First-principles data

TiMo4 (space group R-3m), Ta substituting for Ti, 1 in 7 / DFT-LDA / DOS within ~0.4 eV of EF 0.576 states/eV per atom
rhombohedral TiIr2RhAl4 (space group R-3m), gallium dopant on an aluminum site (8-fold site), substituted fraction x = 1/16 / DFT (PBEsol) (remark: not the ground state; doubtful) / DOS within ~0.4 eV of EF 0.604 states/eV per atom / DOS spin polarization near EF 12.43 % / net spin magnetic moment per cell 2.629 μB / largest atomic spin magnetic moment 0.814 μB
monoclinic Cu6Zn5Ge (space group P2/m) / DFT (r2SCAN) / E_f -0.05 eV atom⁻¹
(010)-oriented monoclinic InGa3N3As surface (space group Cm), film 3.5 angstroms in thickness / MACE-MPA-0 (machine-learned potential) / E_surf 0.29 J/m^2
(0001)-oriented rhombohedral NiSnSb surface (space group R-3m), film 21.1 angstroms in thickness / DFT (PBEsol) / DOS within ~0.2 eV of EF 0.530 states/eV per atom
tetragonal Ti3Mo2Ni (space group P4/mmm), zirconium dopant on a titanium site (14-fold site), 16.7% Zr-doped / DFT (PBEsol) / DOS within ~0.4 eV of EF 1.082 states/eV per atom
monoclinic VNbO4 (space group P2/c) / DFT (PBEsol) / softest optical mode frequency at q = 0 (negative if unstable) 61.84 cm^-1
(110)-oriented monoclinic NbAs2 surface (space group C2/m), film 9.3 angstroms in thickness / MS2 (remark: doubtful: it includes the strain energy of another functional's geometry) / E_surf 1.55 J/m^2